## α-cristobalite SiO<sub>2</sub>(101) with 4.9 Q³ silanols/nm², Al atom (bonded to 2 C and Cl, and to O of the surface) of intact adsorbed AlMe2Cl, coverage 0.61 per nm²
PBEsol ΔSCF on r2SCAN+rVV10 geometries results
remark: not checked against measurements
ΔBE(Al 2p3/2) vs. Al bonded to 2 C and Cl in AlMe2Cl(g): -1.25 eV

## amorphous InGaZnO4 of low density (5.24 g/cm³), O atom (bonded to 2 In and 1 Zn; 2.73 Å from the defect) at an O vacancy (charge 0; the missing O was bonded to 1 In, 2 Ga and 1 Zn; nearest metals Zn at 1.7 Å, Ga at 1.8 Å, Ga at 1.9 Å, In at 2.5 Å and Zn at 3.7 Å)
r2SCAN meta-GGA results
remark: such values missed their lab check; a learned potential made the glass
nuclear quadrupole coupling constant C_Q of ¹⁷O: 4.42 MHz
EFG asymmetry parameter η: 0.57

## bare Mo(110), MoCl5 adsorbed on a full inhibitor layer of trichloro(propyl)silane (bound by Si(nPr)Cl3 → SiC3H7* + 3 Cl*; 2.0 per nm²), less one molecule per cell,, 1.54 nm² cell
transition-state theory on r2SCAN+rVV10 results
remark: not checked against measurements; the inhibitors move aside, over an unknown barrier; the reference layer relaxed to a lower form; with estimated vibrations
Arrhenius activation energy for molecular desorption (400 °C): 5.36 eV
log10 of the pre-exponential factor for molecular desorption in s⁻¹ at 400 °C: 18.1
log10 of the molecular desorption rate constant in s⁻¹ at 250 °C: -33.6
log10 of the molecular desorption rate constant in s⁻¹ at 400 °C: -22.1
log10 of the molecular desorption rate constant in s⁻¹ at 550 °C: -14.8

## reaction Ru(EtCp)(dmpd)(g) + chd(g) → Ru(s) + cyclo[C(CHCH3)CHCHCHCH](g) + cyclo[CH2CH2CH2CH2CHCH](g) + 2 CH3CCH(g) + 1/2 C2H4(g), chd: 1,3-cyclohexadiene, dmpd: 2,4-dimethylpentadienyl
RPBE//rev-vdW-DF2 results
remark: this method missed its lab check, putting depositions too far uphill
reaction energy (electronic): 2.80 eV
Gibbs free energy of reaction at 200 °C and 1 bar partial pressure of each gas: 0.35 eV
Gibbs free energy of reaction at 300 °C and 1 bar partial pressure of each gas: -0.11 eV
Gibbs free energy of reaction at 400 °C and 1 bar partial pressure of each gas: -0.57 eV

## (001) face of bare monoclinic HfO<sub>2</sub>, ordered monolayer of the alcohol C8H18O (R-OH → RO* + H*, R = octyl, H* on a surface anion), 2.53 molecules per nm², 2 per cell
r2SCAN+rVV10 on rev-vdW-DF2 geometries results
remark: not checked against measurements
reaction energy per molecule relative to the uncoated surface and gas-phase molecules (negative = favorable): -3.04 eV

## o-ZrO<sub>2</sub> (Pca2₁, polar), clamped to the polar phase's (001) plane at -2% biaxial strain, in its own lowest orientation
r2SCAN+rVV10 results
effective number of nearest neighbors of Zr: 6.7
mean bond length at Zr sites: 2.146 Å
effective number of nearest neighbors of O: 3.4
mean bond length at O sites: 2.144 Å

## β-Si3N4(0001) with 6.0 NH2 and 6.0 NH per nm², etch step (*N)2(*NH)SiBr + HF(g) + H2O(g) → (*N)2SiBrF···*NH2 + H2O(g) (HF adding across the Si-N back bond (to *NH), with H2O as the proton's relay), 1.50 nm² cell
HSE06-D3(BJ)//r2SCAN+rVV10 with a ωB97M-V cluster correction results
remark: r2SCAN+rVV10 missed its lab check on barriers
forward barrier from the adsorbed state: 1.70 eV
E<sub>TS</sub> (relative to separated reactants): 0.63 eV

## amorphous In-Ga-Zn-O (In:Ga:Zn = 3:1:2), In atom (with a share of the trapped electrons; neighbours O at 2.11, 2.13 and 2.17 Å; nearest metal In at 2.80 Å; 3.19 Å from the defect) at an O vacancy holding one H (charge -1; as H on metal; the missing O was bonded to 1 In, 1 Ga and 2 Zn; nearest metals Zn at 1.9 Å, Ga at 1.9 Å, Zn at 2.4 Å, In at 3.2 Å and Ga at 3.4 Å)
HSE06 on r2SCAN geometries results
remark: such values missed their lab check, which had only other elements; a learned potential made the glass; it may ionize in a larger cell; metals trap two of the electrons, and in HSE06 such forms are almost never as stable as charge +1
QCC C_Q for In-115: 371 MHz
EFG asymmetry parameter η: 0.19

## Si, N-vacancy complex, in the lowest form on its migration path
HSE06 hybrid DFT results
remark: the same calculation in r2SCAN missed its lab check
lowest eigenvalue of the elastic dipole tensor in charge state 0 (positive for lattice expansion): -38.0 eV
middle principal value of the elastic dipole tensor P<sub>ij</sub> at q = 0 (positive = expands the crystal): -21.3 eV
maximum eigenvalue of the elastic dipole tensor P<sub>ij</sub> for q = 0 (positive = expansive): -3.2 eV

## gas-phase reaction ZnCp2 + H2O → ZnCp(OH) + CpH
transition-state theory on ωB97M-V//PBE0-D3(BJ) results
remark: not checked against measurements; the barrier from the reactants' complex may be much higher
base-10 logarithm of the per-molecule reaction rate in s⁻¹ at 200 °C and p(co-reactant) = 100 Pa: -1.3
base-10 logarithm of the per-molecule reaction rate in s⁻¹ at 300 °C and p(co-reactant) = 100 Pa: -0.7
base-10 logarithm of the per-molecule reaction rate in s⁻¹ at 400 °C and p(co-reactant) = 100 Pa: -0.3

## uncovered (111) face of CoSi<sub>2</sub> with a terminal silicon–cobalt–silicon trilayer, Cl atom (in Cl3Zr; bonded to Zr) of reacted ZrCl4 (split into Cl3Zr (on Co and Si) and Cl (on Co and Si)), coverage 0.91 per nm²
r2SCAN+rVV10 results
remark: other products may be lower
bond length d(Cl-Zr): 2.35 Å
vertical distance above the highest heavy atom of the adsorbate-free surface: 3.6 Å